orthorhombic ordered GeSe0.5S0.5 in Pmc21 / r²SCAN / average volume per atom: 23.4 Å3/atom